First-principles data

NaCO₂ [P2₁/c] / HSE06@PBE / calculated band-gap energy: 5.2 eV
InF3 [P-3m1] / hybrid DFT (HSE06) / calculated band-gap energy: 5.5 eV [observed: InF3 (R-3c): band gap 8.2 eV]